DFT results

Compound, Space group, Theory, Result
Co3Al2Si3O12, Ia-3d, hybrid DFT (HSE06), sizes of the largest moments within atomic spheres (Co) 2.70 μB
Ag2ZnF5, "Cc, #9", hybrid DFT (HSE06), sizes of the largest moments within atomic spheres (Ag) 0.36 μB; sizes of the largest moments within atomic spheres (F) 0.16 μB